Relaxed structures from a DFT study of an adlayer of Cp on Ir(100)

They can include metastable forms and reference structures, such as a clean host or a free molecule. Learned potentials proposed many of the starting structures, and made any amorphous part.

A slab (C15H15Ir125), relaxed in rev-vdW-DF2 with the first 75 atoms held:
155
Lattice="13.643 0 0 0 13.643 0 0 0 27.5" pbc="T T F"
Ir 0 0 6
Ir 2.729 0 6
Ir 5.457 0 6
Ir 8.186 0 6
Ir 10.914 0 6
Ir 0 2.729 6
Ir 2.729 2.729 6
Ir 5.457 2.729 6
Ir 8.186 2.729 6
Ir 10.914 2.729 6
Ir 0 5.457 6
Ir 2.729 5.457 6
Ir 5.457 5.457 6
Ir 8.186 5.457 6
Ir 10.914 5.457 6
Ir 0 8.186 6
Ir 2.729 8.186 6
Ir 5.457 8.186 6
Ir 8.186 8.186 6
Ir 10.914 8.186 6
Ir 0 10.914 6
Ir 2.729 10.914 6
Ir 5.457 10.914 6
Ir 8.186 10.914 6
Ir 10.914 10.914 6
Ir 1.364 1.364 7.929
Ir 4.093 1.364 7.929
Ir 6.822 1.364 7.929
Ir 9.55 1.364 7.929
Ir 12.279 1.364 7.929
Ir 1.364 4.093 7.929
Ir 4.093 4.093 7.929
Ir 6.822 4.093 7.929
Ir 9.55 4.093 7.929
Ir 12.279 4.093 7.929
Ir 1.364 6.822 7.929
Ir 4.093 6.822 7.929
Ir 6.822 6.822 7.929
Ir 9.55 6.822 7.929
Ir 12.279 6.822 7.929
Ir 1.364 9.55 7.929
Ir 4.093 9.55 7.929
Ir 6.822 9.55 7.929
Ir 9.55 9.55 7.929
Ir 12.279 9.55 7.929
Ir 1.364 12.279 7.929
Ir 4.093 12.279 7.929
Ir 6.822 12.279 7.929
Ir 9.55 12.279 7.929
Ir 12.279 12.279 7.929
Ir 0 0 9.859
Ir 2.729 0 9.859
Ir 5.457 0 9.859
Ir 8.186 0 9.859
Ir 10.914 0 9.859
Ir 0 2.729 9.859
Ir 2.729 2.729 9.859
Ir 5.457 2.729 9.859
Ir 8.186 2.729 9.859
Ir 10.914 2.729 9.859
Ir 0 5.457 9.859
Ir 2.729 5.457 9.859
Ir 5.457 5.457 9.859
Ir 8.186 5.457 9.859
Ir 10.914 5.457 9.859
Ir 0 8.186 9.859
Ir 2.729 8.186 9.859
Ir 5.457 8.186 9.859
Ir 8.186 8.186 9.859
Ir 10.914 8.186 9.859
Ir 0 10.914 9.859
Ir 2.729 10.914 9.859
Ir 5.457 10.914 9.859
Ir 8.186 10.914 9.859
Ir 10.914 10.914 9.859
Ir 12.294 1.343 11.82
Ir 1.369 1.359 11.826
Ir 4.091 1.371 11.829
Ir 6.807 1.38 11.825
Ir 9.546 1.363 11.797
Ir 1.365 4.095 11.818
Ir 4.105 4.088 11.794
Ir 6.819 4.089 11.821
Ir 9.546 4.091 11.805
Ir 12.272 4.088 11.807
Ir 1.366 6.82 11.82
Ir 4.099 6.825 11.809
Ir 6.827 6.823 11.806
Ir 9.555 6.824 11.82
Ir 12.269 6.829 11.797
Ir 9.562 9.531 11.82
Ir 12.279 9.545 11.83
Ir 1.361 9.553 11.815
Ir 4.094 9.554 11.809
Ir 6.826 9.553 11.798
Ir 1.358 12.285 11.789
Ir 4.097 12.278 11.811
Ir 6.825 12.281 11.801
Ir 9.546 12.274 11.799
Ir 12.28 12.277 11.824
Ir 8.185 0.001 13.626
Ir 10.881 0 13.624
Ir 8.216 2.729 13.627
Ir 10.913 2.707 13.623
Ir 13.625 2.742 13.625
Ir 8.187 5.457 13.627
Ir 2.748 8.189 13.629
Ir 5.458 8.207 13.623
Ir 8.156 8.184 13.627
Ir 5.476 10.912 13.627
Ir 8.185 10.912 13.628
Ir 10.888 10.937 13.626
Ir 5.475 13.616 13.624
Ir 13.614 0.032 13.746
Ir 5.489 2.696 13.749
Ir 2.715 2.76 13.666
Ir 2.761 5.447 13.666
Ir 10.918 5.438 13.66
Ir 5.454 5.477 13.66
Ir 13.61 5.467 13.667
Ir 0.019 8.159 13.664
Ir 10.88 8.218 13.749
Ir 0.009 10.916 13.661
Ir 2.716 10.927 13.668
Ir 2.744 13.614 13.661
C 3.378 4.846 15.641
C 12.992 6.074 15.64
C 2.096 11.534 15.642
C 3.154 3.356 15.674
C 4.866 5.066 15.679
C 11.502 5.862 15.678
C 13.225 7.562 15.673
C 0.609 11.305 15.677
C 2.308 13.025 15.671
C 0.97 0.007 15.779
C 4.488 2.722 15.782
C 5.498 3.737 15.787
C 10.878 7.195 15.788
C 11.896 8.202 15.783
C 13.609 12.629 15.787
H 0.821 1.005 16.19
H 4.631 1.724 16.194
H 6.505 3.599 16.182
H 9.875 7.339 16.188
H 11.757 9.205 16.187
H 12.602 12.761 16.181
H 2.338 2.977 16.301
H 11.106 5.038 16.281
H 2.769 5.46 16.318
H 13.597 5.456 16.318
H 5.259 5.893 16.28
H 0.406 7.938 16.292
H 0.227 10.482 16.293
H 2.715 10.927 16.315
H 3.123 13.41 16.296

A slab (C15H15Ir125), relaxed in rev-vdW-DF2 with the first 75 atoms held:
155
Lattice="13.643 0 0 0 13.643 0 0 0 27.5" pbc="T T F"
Ir 0 0 6
Ir 2.729 0 6
Ir 5.457 0 6
Ir 8.186 0 6
Ir 10.914 0 6
Ir 0 2.729 6
Ir 2.729 2.729 6
Ir 5.457 2.729 6
Ir 8.186 2.729 6
Ir 10.914 2.729 6
Ir 0 5.457 6
Ir 2.729 5.457 6
Ir 5.457 5.457 6
Ir 8.186 5.457 6
Ir 10.914 5.457 6
Ir 0 8.186 6
Ir 2.729 8.186 6
Ir 5.457 8.186 6
Ir 8.186 8.186 6
Ir 10.914 8.186 6
Ir 0 10.914 6
Ir 2.729 10.914 6
Ir 5.457 10.914 6
Ir 8.186 10.914 6
Ir 10.914 10.914 6
Ir 1.364 1.364 7.929
Ir 4.093 1.364 7.929
Ir 6.822 1.364 7.929
Ir 9.55 1.364 7.929
Ir 12.279 1.364 7.929
Ir 1.364 4.093 7.929
Ir 4.093 4.093 7.929
Ir 6.822 4.093 7.929
Ir 9.55 4.093 7.929
Ir 12.279 4.093 7.929
Ir 1.364 6.822 7.929
Ir 4.093 6.822 7.929
Ir 6.822 6.822 7.929
Ir 9.55 6.822 7.929
Ir 12.279 6.822 7.929
Ir 1.364 9.55 7.929
Ir 4.093 9.55 7.929
Ir 6.822 9.55 7.929
Ir 9.55 9.55 7.929
Ir 12.279 9.55 7.929
Ir 1.364 12.279 7.929
Ir 4.093 12.279 7.929
Ir 6.822 12.279 7.929
Ir 9.55 12.279 7.929
Ir 12.279 12.279 7.929
Ir 0 0 9.859
Ir 2.729 0 9.859
Ir 5.457 0 9.859
Ir 8.186 0 9.859
Ir 10.914 0 9.859
Ir 0 2.729 9.859
Ir 2.729 2.729 9.859
Ir 5.457 2.729 9.859
Ir 8.186 2.729 9.859
Ir 10.914 2.729 9.859
Ir 0 5.457 9.859
Ir 2.729 5.457 9.859
Ir 5.457 5.457 9.859
Ir 8.186 5.457 9.859
Ir 10.914 5.457 9.859
Ir 0 8.186 9.859
Ir 2.729 8.186 9.859
Ir 5.457 8.186 9.859
Ir 8.186 8.186 9.859
Ir 10.914 8.186 9.859
Ir 0 10.914 9.859
Ir 2.729 10.914 9.859
Ir 5.457 10.914 9.859
Ir 8.186 10.914 9.859
Ir 10.914 10.914 9.859
Ir 1.361 1.367 11.819
Ir 4.093 1.362 11.817
Ir 6.828 1.355 11.808
Ir 9.558 1.355 11.808
Ir 12.295 1.374 11.822
Ir 1.352 4.087 11.796
Ir 4.093 4.091 11.818
Ir 6.834 4.098 11.795
Ir 9.549 4.09 11.819
Ir 12.28 4.096 11.819
Ir 1.361 6.826 11.82
Ir 4.092 6.824 11.827
Ir 6.821 6.819 11.829
Ir 9.535 6.807 11.814
Ir 12.271 6.827 11.806
Ir 6.819 9.548 11.823
Ir 9.552 9.549 11.799
Ir 1.361 9.553 11.812
Ir 4.096 9.561 11.793
Ir 12.275 9.55 11.801
Ir 1.362 12.282 11.807
Ir 4.093 12.275 11.817
Ir 6.808 12.261 11.824
Ir 9.551 12.281 11.801
Ir 12.275 12.282 11.801
Ir 2.728 0 13.628
Ir 5.456 0.013 13.627
Ir 10.917 0 13.631
Ir 10.908 2.723 13.624
Ir 10.921 5.462 13.624
Ir 8.211 8.211 13.626
Ir 10.912 8.183 13.628
Ir 13.622 8.203 13.626
Ir 8.216 10.914 13.624
Ir 10.915 10.915 13.624
Ir 13.623 10.916 13.623
Ir 0.001 13.614 13.627
Ir 8.189 13.624 13.626
Ir 2.726 2.734 13.66
Ir 5.493 2.736 13.664
Ir 8.185 2.708 13.66
Ir 13.612 2.692 13.744
Ir 2.696 5.43 13.664
Ir 5.456 5.433 13.658
Ir 0.003 5.48 13.664
Ir 8.217 5.492 13.746
Ir 2.741 8.218 13.67
Ir 5.445 8.192 13.664
Ir 2.708 10.91 13.662
Ir 5.489 10.947 13.745
C 6.106 3.351 15.638
C 2.096 4.816 15.639
C 3.358 8.822 15.642
C 7.597 3.143 15.673
C 2.298 3.323 15.676
C 5.87 4.839 15.671
C 0.61 5.058 15.676
C 4.851 8.612 15.676
C 3.126 10.309 15.678
C 0.957 2.709 15.79
C 13.604 3.737 15.786
C 8.217 4.48 15.786
C 7.196 5.483 15.785
C 5.473 9.95 15.789
C 4.45 10.951 15.787
H 0.806 1.71 16.198
H 12.594 3.612 16.173
H 9.218 4.628 16.188
H 7.331 6.489 16.183
H 6.474 10.097 16.195
H 4.579 11.961 16.175
H 7.993 2.323 16.283
H 5.508 2.73 16.318
H 3.108 2.92 16.295
H 5.049 5.217 16.292
H 2.71 5.418 16.324
H 0.231 5.888 16.282
H 5.241 7.801 16.303
H 2.75 8.209 16.322
H 2.296 10.693 16.28

A slab (C15H15Ir125), relaxed in rev-vdW-DF2 with the first 75 atoms held:
155
Lattice="13.643 0 0 0 13.643 0 0 0 27.5" pbc="T T F"
Ir 0 0 6
Ir 2.729 0 6
Ir 5.457 0 6
Ir 8.186 0 6
Ir 10.914 0 6
Ir 0 2.729 6
Ir 2.729 2.729 6
Ir 5.457 2.729 6
Ir 8.186 2.729 6
Ir 10.914 2.729 6
Ir 0 5.457 6
Ir 2.729 5.457 6
Ir 5.457 5.457 6
Ir 8.186 5.457 6
Ir 10.914 5.457 6
Ir 0 8.186 6
Ir 2.729 8.186 6
Ir 5.457 8.186 6
Ir 8.186 8.186 6
Ir 10.914 8.186 6
Ir 0 10.914 6
Ir 2.729 10.914 6
Ir 5.457 10.914 6
Ir 8.186 10.914 6
Ir 10.914 10.914 6
Ir 1.364 1.364 7.929
Ir 4.093 1.364 7.929
Ir 6.822 1.364 7.929
Ir 9.55 1.364 7.929
Ir 12.279 1.364 7.929
Ir 1.364 4.093 7.929
Ir 4.093 4.093 7.929
Ir 6.822 4.093 7.929
Ir 9.55 4.093 7.929
Ir 12.279 4.093 7.929
Ir 1.364 6.822 7.929
Ir 4.093 6.822 7.929
Ir 6.822 6.822 7.929
Ir 9.55 6.822 7.929
Ir 12.279 6.822 7.929
Ir 1.364 9.55 7.929
Ir 4.093 9.55 7.929
Ir 6.822 9.55 7.929
Ir 9.55 9.55 7.929
Ir 12.279 9.55 7.929
Ir 1.364 12.279 7.929
Ir 4.093 12.279 7.929
Ir 6.822 12.279 7.929
Ir 9.55 12.279 7.929
Ir 12.279 12.279 7.929
Ir 0 0 9.859
Ir 2.729 0 9.859
Ir 5.457 0 9.859
Ir 8.186 0 9.859
Ir 10.914 0 9.859
Ir 0 2.729 9.859
Ir 2.729 2.729 9.859
Ir 5.457 2.729 9.859
Ir 8.186 2.729 9.859
Ir 10.914 2.729 9.859
Ir 0 5.457 9.859
Ir 2.729 5.457 9.859
Ir 5.457 5.457 9.859
Ir 8.186 5.457 9.859
Ir 10.914 5.457 9.859
Ir 0 8.186 9.859
Ir 2.729 8.186 9.859
Ir 5.457 8.186 9.859
Ir 8.186 8.186 9.859
Ir 10.914 8.186 9.859
Ir 0 10.914 9.859
Ir 2.729 10.914 9.859
Ir 5.457 10.914 9.859
Ir 8.186 10.914 9.859
Ir 10.914 10.914 9.859
Ir 1.365 1.359 11.794
Ir 4.088 1.37 11.828
Ir 6.828 1.358 11.807
Ir 9.553 1.361 11.808
Ir 12.277 1.356 11.808
Ir 1.36 4.097 11.808
Ir 4.095 4.093 11.815
Ir 6.836 4.102 11.793
Ir 9.551 4.091 11.826
Ir 12.277 4.093 11.809
Ir 1.361 6.826 11.808
Ir 4.097 6.825 11.811
Ir 6.823 6.817 11.828
Ir 9.539 6.801 11.821
Ir 12.274 6.822 11.799
Ir 6.819 9.55 11.822
Ir 9.551 9.545 11.799
Ir 12.273 9.547 11.799
Ir 1.359 9.551 11.813
Ir 4.097 9.564 11.793
Ir 1.358 12.286 11.832
Ir 4.069 12.293 11.843
Ir 6.801 12.258 11.821
Ir 9.549 12.277 11.798
Ir 12.275 12.275 11.811
Ir 5.484 0.013 13.627
Ir 10.923 2.721 13.629
Ir 0.001 5.477 13.627
Ir 2.711 5.466 13.622
Ir 10.947 5.455 13.628
Ir 8.21 8.208 13.626
Ir 10.914 8.182 13.629
Ir 13.623 8.184 13.627
Ir 8.216 10.913 13.625
Ir 10.913 10.912 13.626
Ir 13.618 10.893 13.627
Ir 8.188 13.621 13.624
Ir 10.895 13.64 13.626
Ir 13.62 0.01 13.669
Ir 0.007 2.72 13.661
Ir 5.497 2.742 13.663
Ir 8.183 2.708 13.66
Ir 2.703 2.752 13.658
Ir 5.442 5.431 13.661
Ir 8.222 5.489 13.749
Ir 2.744 8.194 13.664
Ir 5.449 8.188 13.655
Ir 2.705 10.881 13.665
Ir 5.484 10.944 13.751
Ir 2.756 13.642 13.752
C 0.607 2.139 15.643
C 6.102 3.351 15.638
C 3.374 8.785 15.636
C 0.381 0.654 15.678
C 2.095 2.359 15.67
C 7.59 3.129 15.676
C 5.878 4.84 15.67
C 4.864 8.575 15.673
C 3.142 10.27 15.67
C 1.709 0.018 15.778
C 2.728 1.027 15.774
C 8.223 4.459 15.788
C 7.211 5.473 15.781
C 5.49 9.908 15.789
C 4.471 10.914 15.783
H 3.727 0.894 16.191
H 9.228 4.597 16.183
H 7.353 6.475 16.187
H 6.495 10.052 16.185
H 4.605 11.914 16.196
H 1.836 12.663 16.191
H 13.198 0.265 16.283
H 7.979 2.302 16.279
H 5.492 2.743 16.322
H 13.637 2.761 16.308
H 2.485 3.184 16.278
H 5.057 5.22 16.29
H 5.254 7.755 16.288
H 2.762 8.168 16.308
H 2.318 10.628 16.3

A slab (C15H15Ir125), relaxed in rev-vdW-DF2 with the first 75 atoms held:
155
Lattice="13.643 0 0 0 13.643 0 0 0 27.5" pbc="T T F"
Ir 0 0 6
Ir 2.729 0 6
Ir 5.457 0 6
Ir 8.186 0 6
Ir 10.914 0 6
Ir 0 2.729 6
Ir 2.729 2.729 6
Ir 5.457 2.729 6
Ir 8.186 2.729 6
Ir 10.914 2.729 6
Ir 0 5.457 6
Ir 2.729 5.457 6
Ir 5.457 5.457 6
Ir 8.186 5.457 6
Ir 10.914 5.457 6
Ir 0 8.186 6
Ir 2.729 8.186 6
Ir 5.457 8.186 6
Ir 8.186 8.186 6
Ir 10.914 8.186 6
Ir 0 10.914 6
Ir 2.729 10.914 6
Ir 5.457 10.914 6
Ir 8.186 10.914 6
Ir 10.914 10.914 6
Ir 1.364 1.364 7.929
Ir 4.093 1.364 7.929
Ir 6.822 1.364 7.929
Ir 9.55 1.364 7.929
Ir 12.279 1.364 7.929
Ir 1.364 4.093 7.929
Ir 4.093 4.093 7.929
Ir 6.822 4.093 7.929
Ir 9.55 4.093 7.929
Ir 12.279 4.093 7.929
Ir 1.364 6.822 7.929
Ir 4.093 6.822 7.929
Ir 6.822 6.822 7.929
Ir 9.55 6.822 7.929
Ir 12.279 6.822 7.929
Ir 1.364 9.55 7.929
Ir 4.093 9.55 7.929
Ir 6.822 9.55 7.929
Ir 9.55 9.55 7.929
Ir 12.279 9.55 7.929
Ir 1.364 12.279 7.929
Ir 4.093 12.279 7.929
Ir 6.822 12.279 7.929
Ir 9.55 12.279 7.929
Ir 12.279 12.279 7.929
Ir 0 0 9.859
Ir 2.729 0 9.859
Ir 5.457 0 9.859
Ir 8.186 0 9.859
Ir 10.914 0 9.859
Ir 0 2.729 9.859
Ir 2.729 2.729 9.859
Ir 5.457 2.729 9.859
Ir 8.186 2.729 9.859
Ir 10.914 2.729 9.859
Ir 0 5.457 9.859
Ir 2.729 5.457 9.859
Ir 5.457 5.457 9.859
Ir 8.186 5.457 9.859
Ir 10.914 5.457 9.859
Ir 0 8.186 9.859
Ir 2.729 8.186 9.859
Ir 5.457 8.186 9.859
Ir 8.186 8.186 9.859
Ir 10.914 8.186 9.859
Ir 0 10.914 9.859
Ir 2.729 10.914 9.859
Ir 5.457 10.914 9.859
Ir 8.186 10.914 9.859
Ir 10.914 10.914 9.859
Ir 1.364 1.368 11.811
Ir 4.096 1.367 11.819
Ir 6.83 1.376 11.794
Ir 9.55 1.366 11.82
Ir 12.283 1.365 11.807
Ir 1.363 4.096 11.801
Ir 4.09 4.098 11.81
Ir 6.81 4.09 11.821
Ir 9.533 4.077 11.821
Ir 12.278 4.098 11.798
Ir 1.357 6.819 11.799
Ir 4.088 6.824 11.794
Ir 6.816 6.817 11.804
Ir 9.55 6.819 11.822
Ir 12.258 6.832 11.82
Ir 6.816 9.544 11.807
Ir 9.558 9.538 11.797
Ir 12.274 9.549 11.83
Ir 1.363 9.553 11.823
Ir 4.074 9.569 11.822
Ir 1.376 12.275 11.793
Ir 4.091 12.286 11.83
Ir 6.826 12.279 11.817
Ir 9.553 12.278 11.817
Ir 12.287 12.272 11.811
Ir 10.929 0.012 13.627
Ir -0.001 2.747 13.626
Ir 2.712 2.75 13.622
Ir 10.947 2.725 13.624
Ir 10.911 5.425 13.627
Ir 2.727 5.46 13.625
Ir 5.449 5.482 13.628
Ir 8.178 5.464 13.624
Ir 13.638 5.456 13.628
Ir 0.022 8.16 13.626
Ir 2.727 8.155 13.624
Ir 5.436 8.184 13.624
Ir 5.473 10.9 13.628
Ir 2.707 0.022 13.662
Ir 5.495 0.016 13.67
Ir 8.18 0.001 13.659
Ir 5.437 2.723 13.667
Ir 8.219 2.758 13.743
Ir 10.947 8.148 13.749
Ir 8.166 8.187 13.659
Ir 0.005 10.925 13.661
Ir 2.763 10.886 13.746
Ir 8.197 10.879 13.665
Ir 10.891 10.932 13.664
Ir 0.015 13.63 13.668
C 6.104 0.627 15.643
C 8.804 10.261 15.638
C 0.622 13.011 15.643
C 7.598 0.429 15.676
C 5.859 2.113 15.677
C 8.6 8.77 15.673
C 10.291 10.502 15.674
C 0.412 11.52 15.676
C 2.109 13.243 15.674
C 8.21 1.771 15.788
C 7.18 2.765 15.783
C 9.937 8.153 15.784
C 10.938 9.177 15.783
C 1.747 10.896 15.787
C 2.752 11.916 15.78
H 9.209 1.925 16.195
H 7.3 3.776 16.169
H 10.086 7.152 16.188
H 11.943 9.043 16.184
H 1.893 9.894 16.191
H 3.757 11.781 16.178
H 5.509 0.01 16.331
H 2.489 0.427 16.286
H 5.032 2.495 16.285
H 7.78 8.37 16.281
H 8.182 10.857 16.321
H 13.241 11.129 16.297
H 10.663 11.328 16.293
H 8 13.262 16.295
H 0.005 13.621 16.317

A slab (C20H20Ir125), relaxed in rev-vdW-DF2 with the first 75 atoms held:
165
Lattice="13.643 0 0 0 13.643 0 0 0 27.5" pbc="T T F"
Ir 0 0 6
Ir 2.729 0 6
Ir 5.457 0 6
Ir 8.186 0 6
Ir 10.914 0 6
Ir 0 2.729 6
Ir 2.729 2.729 6
Ir 5.457 2.729 6
Ir 8.186 2.729 6
Ir 10.914 2.729 6
Ir 0 5.457 6
Ir 2.729 5.457 6
Ir 5.457 5.457 6
Ir 8.186 5.457 6
Ir 10.914 5.457 6
Ir 0 8.186 6
Ir 2.729 8.186 6
Ir 5.457 8.186 6
Ir 8.186 8.186 6
Ir 10.914 8.186 6
Ir 0 10.914 6
Ir 2.729 10.914 6
Ir 5.457 10.914 6
Ir 8.186 10.914 6
Ir 10.914 10.914 6
Ir 1.364 1.364 7.929
Ir 4.093 1.364 7.929
Ir 6.822 1.364 7.929
Ir 9.55 1.364 7.929
Ir 12.279 1.364 7.929
Ir 1.364 4.093 7.929
Ir 4.093 4.093 7.929
Ir 6.822 4.093 7.929
Ir 9.55 4.093 7.929
Ir 12.279 4.093 7.929
Ir 1.364 6.822 7.929
Ir 4.093 6.822 7.929
Ir 6.822 6.822 7.929
Ir 9.55 6.822 7.929
Ir 12.279 6.822 7.929
Ir 1.364 9.55 7.929
Ir 4.093 9.55 7.929
Ir 6.822 9.55 7.929
Ir 9.55 9.55 7.929
Ir 12.279 9.55 7.929
Ir 1.364 12.279 7.929
Ir 4.093 12.279 7.929
Ir 6.822 12.279 7.929
Ir 9.55 12.279 7.929
Ir 12.279 12.279 7.929
Ir 0 0 9.859
Ir 2.729 0 9.859
Ir 5.457 0 9.859
Ir 8.186 0 9.859
Ir 10.914 0 9.859
Ir 0 2.729 9.859
Ir 2.729 2.729 9.859
Ir 5.457 2.729 9.859
Ir 8.186 2.729 9.859
Ir 10.914 2.729 9.859
Ir 0 5.457 9.859
Ir 2.729 5.457 9.859
Ir 5.457 5.457 9.859
Ir 8.186 5.457 9.859
Ir 10.914 5.457 9.859
Ir 0 8.186 9.859
Ir 2.729 8.186 9.859
Ir 5.457 8.186 9.859
Ir 8.186 8.186 9.859
Ir 10.914 8.186 9.859
Ir 0 10.914 9.859
Ir 2.729 10.914 9.859
Ir 5.457 10.914 9.859
Ir 8.186 10.914 9.859
Ir 10.914 10.914 9.859
Ir 1.367 1.36 11.79
Ir 4.087 1.37 11.825
Ir 6.828 1.356 11.805
Ir 9.549 1.361 11.804
Ir 12.277 1.355 11.804
Ir 1.358 4.094 11.812
Ir 4.094 4.09 11.81
Ir 6.832 4.096 11.786
Ir 9.544 4.089 11.827
Ir 12.278 4.093 11.816
Ir 1.363 6.832 11.808
Ir 4.1 6.825 11.805
Ir 6.822 6.814 11.821
Ir 9.543 6.793 11.836
Ir 12.267 6.829 11.794
Ir 9.568 9.528 11.818
Ir 12.272 9.545 11.814
Ir 1.364 9.557 11.812
Ir 4.099 9.568 11.79
Ir 6.822 9.553 11.816
Ir 1.365 12.292 11.822
Ir 4.069 12.293 11.841
Ir 6.801 12.257 11.819
Ir 9.545 12.274 11.793
Ir 12.277 12.277 11.802
Ir 5.483 0.013 13.625
Ir 10.919 2.704 13.626
Ir 2.725 5.465 13.619
Ir 5.452 8.191 13.649
Ir 8.182 8.204 13.623
Ir 8.217 10.911 13.623
Ir 10.916 10.943 13.623
Ir 13.625 10.919 13.624
Ir 8.188 13.619 13.622
Ir 10.894 13.64 13.622
Ir 13.623 0.009 13.665
Ir 0.007 2.702 13.66
Ir 5.491 2.738 13.659
Ir 8.179 2.705 13.663
Ir 2.701 2.754 13.66
Ir 5.437 5.43 13.656
Ir 10.952 5.43 13.669
Ir 13.64 5.495 13.664
Ir 0.001 8.184 13.651
Ir 2.764 8.194 13.66
Ir 2.703 10.884 13.667
Ir 8.194 5.484 13.754
Ir 10.886 8.216 13.753
Ir 5.49 10.945 13.754
Ir 2.757 13.641 13.754
C 0.597 2.115 15.641
C 6.076 3.333 15.637
C 13.061 6.133 15.636
C 3.393 8.78 15.632
C 0.403 0.624 15.677
C 2.082 2.367 15.671
C 7.567 3.128 15.675
C 5.834 4.82 15.667
C 11.581 5.86 15.672
C 13.231 7.63 15.671
C 4.89 8.601 15.667
C 3.129 10.262 15.671
C 1.745 0.016 15.781
C 2.741 1.047 15.776
C 8.182 4.466 15.783
C 7.159 5.469 15.777
C 10.903 7.169 15.785
C 11.878 8.217 15.79
C 5.485 9.951 15.789
C 4.443 10.932 15.785
H 3.747 0.931 16.181
H 9.175 4.607 16.205
H 7.283 6.473 16.185
H 9.894 7.276 16.182
H 11.707 9.212 16.201
H 6.48 10.116 16.202
H 4.557 11.94 16.183
H 1.893 12.669 16.207
H 13.231 0.219 16.288
H 7.966 2.311 16.285
H 5.476 2.717 16.322
H 13.613 2.714 16.316
H 2.455 3.198 16.28
H 11.243 5.025 16.298
H 5.005 5.196 16.28
H 0.052 5.548 16.318
H 5.294 7.796 16.292
H 0.392 8.048 16.289
H 2.809 8.15 16.318
H 2.298 10.606 16.299

A slab (C20H20Ir125), relaxed in rev-vdW-DF2 with the first 75 atoms held:
165
Lattice="13.643 0 0 0 13.643 0 0 0 27.5" pbc="T T F"
Ir 0 0 6
Ir 2.729 0 6
Ir 5.457 0 6
Ir 8.186 0 6
Ir 10.914 0 6
Ir 0 2.729 6
Ir 2.729 2.729 6
Ir 5.457 2.729 6
Ir 8.186 2.729 6
Ir 10.914 2.729 6
Ir 0 5.457 6
Ir 2.729 5.457 6
Ir 5.457 5.457 6
Ir 8.186 5.457 6
Ir 10.914 5.457 6
Ir 0 8.186 6
Ir 2.729 8.186 6
Ir 5.457 8.186 6
Ir 8.186 8.186 6
Ir 10.914 8.186 6
Ir 0 10.914 6
Ir 2.729 10.914 6
Ir 5.457 10.914 6
Ir 8.186 10.914 6
Ir 10.914 10.914 6
Ir 1.364 1.364 7.929
Ir 4.093 1.364 7.929
Ir 6.822 1.364 7.929
Ir 9.55 1.364 7.929
Ir 12.279 1.364 7.929
Ir 1.364 4.093 7.929
Ir 4.093 4.093 7.929
Ir 6.822 4.093 7.929
Ir 9.55 4.093 7.929
Ir 12.279 4.093 7.929
Ir 1.364 6.822 7.929
Ir 4.093 6.822 7.929
Ir 6.822 6.822 7.929
Ir 9.55 6.822 7.929
Ir 12.279 6.822 7.929
Ir 1.364 9.55 7.929
Ir 4.093 9.55 7.929
Ir 6.822 9.55 7.929
Ir 9.55 9.55 7.929
Ir 12.279 9.55 7.929
Ir 1.364 12.279 7.929
Ir 4.093 12.279 7.929
Ir 6.822 12.279 7.929
Ir 9.55 12.279 7.929
Ir 12.279 12.279 7.929
Ir 0 0 9.859
Ir 2.729 0 9.859
Ir 5.457 0 9.859
Ir 8.186 0 9.859
Ir 10.914 0 9.859
Ir 0 2.729 9.859
Ir 2.729 2.729 9.859
Ir 5.457 2.729 9.859
Ir 8.186 2.729 9.859
Ir 10.914 2.729 9.859
Ir 0 5.457 9.859
Ir 2.729 5.457 9.859
Ir 5.457 5.457 9.859
Ir 8.186 5.457 9.859
Ir 10.914 5.457 9.859
Ir 0 8.186 9.859
Ir 2.729 8.186 9.859
Ir 5.457 8.186 9.859
Ir 8.186 8.186 9.859
Ir 10.914 8.186 9.859
Ir 0 10.914 9.859
Ir 2.729 10.914 9.859
Ir 5.457 10.914 9.859
Ir 8.186 10.914 9.859
Ir 10.914 10.914 9.859
Ir 1.356 1.37 11.815
Ir 4.074 1.381 11.814
Ir 6.818 1.358 11.802
Ir 9.554 1.352 11.792
Ir 12.275 1.363 11.824
Ir 1.377 4.088 11.787
Ir 4.094 4.095 11.816
Ir 6.828 4.093 11.817
Ir 9.551 4.091 11.817
Ir 12.284 4.091 11.824
Ir 1.37 6.823 11.817
Ir 4.096 6.822 11.815
Ir 6.827 6.827 11.808
Ir 9.561 6.827 11.789
Ir 12.281 6.816 11.825
Ir 6.81 9.548 11.82
Ir 9.546 9.547 11.812
Ir 12.264 9.535 11.815
Ir 1.359 9.556 11.805
Ir 4.098 9.561 11.795
Ir 1.357 12.281 11.8
Ir 4.091 12.277 11.817
Ir 6.794 12.263 11.822
Ir 9.54 12.283 11.814
Ir 12.259 12.289 11.81
Ir 5.434 0.03 13.623
Ir 5.474 2.731 13.624
Ir 5.471 5.444 13.627
Ir 0.015 8.203 13.626
Ir 8.201 10.914 13.623
Ir 10.911 10.915 13.617
Ir 13.62 10.917 13.623
Ir 0.023 13.618 13.623
Ir 2.722 13.635 13.621
Ir 8.156 0.001 13.662
Ir 0.003 2.74 13.662
Ir 2.763 2.7 13.743
Ir 8.198 2.693 13.666
Ir 10.89 2.721 13.654
Ir 0.04 5.444 13.672
Ir 2.725 5.46 13.658
Ir 8.201 5.49 13.67
Ir 10.895 5.459 13.658
Ir 2.74 8.222 13.664
Ir 5.431 8.168 13.662
Ir 8.186 8.177 13.656
Ir 10.953 8.215 13.745
Ir 2.707 10.911 13.657
Ir 10.949 13.612 13.742
Ir 5.491 10.951 13.754
C 8.821 2.076 15.638
C 0.651 4.827 15.641
C 8.825 6.114 15.64
C 3.349 8.84 15.636
C 8.574 0.592 15.677
C 10.317 2.27 15.665
C 0.415 3.338 15.673
C 2.145 5.031 15.673
C 10.318 5.902 15.667
C 8.597 7.603 15.674
C 4.837 8.601 15.671
C 3.143 10.331 15.671
C 10.926 0.925 15.777
C 1.739 2.692 15.787
C 2.762 3.692 15.787
C 10.944 7.239 15.779
C 9.924 8.242 15.786
C 5.483 9.927 15.783
C 4.481 10.95 15.785
C 9.891 13.58 15.782
H 11.92 0.765 16.197
H 1.866 1.682 16.175
H 3.766 3.544 16.186
H 11.944 7.385 16.187
H 10.057 9.251 16.175
H 6.488 10.058 16.185
H 4.625 11.952 16.189
H 10.012 12.565 16.159
H 7.742 0.216 16.284
H 8.222 2.698 16.318
H 13.238 2.96 16.296
H 10.715 3.067 16.305
H 10.71 5.101 16.305
H 0.056 5.439 16.334
H 8.221 5.504 16.326
H 2.544 5.843 16.293
H 5.209 7.776 16.291
H 7.778 7.984 16.295
H 2.728 8.244 16.32
H 2.322 10.729 16.279
